[DFT-LDA] cubic Mg3CdO4 [Pm-3m] (remark: doubtful: it includes the strain energy of another functional's geometry): MgO–CdO mixing energy (Fm-3m endmembers as reference) = 124.7 meV/atom
[DFT (PBE)] cubic MgCd3O4 [Pm-3m] (remark: doubtful: the cell and its end members may not have kept one structure): MgO–CdO mixing energy (Fm-3m endmembers as reference) = 88.30 meV/atom